First-principles data

Crystal & Symmetry & Functional & B$_0$ [GPa] \\
\hline
TiCaS$_3$ & Pm$\bar{3}$m & DFT-PBEsol & 83 \\
IrRe$_3$ & Pm$\bar{3}$m & DFT-PBEsol & 407 \\
As$_4$Te$_2$S & R$\bar{3}$m & r2SCAN+D3(BJ) & 36 \\
Fe4Co3MnB4 & Amm2 & PET-OMat-S (machine-learned potential) & 232 \\
TaLi$_3$Se$_4$ & I$\bar{4}$2m & PET-OMAD-S (machine-learned potential) & 26 \\
PbScIO$_6$ & P312 & MACE-MPA-0 (machine-learned potential) & 83 \\
V$_2$Ta$_5$ & R$\bar{3}$m & PET-OMat-S (machine-learned potential) & 180 \\
GeTe$_3$ & P4/mmm & DFT-r2SCAN & 53 \\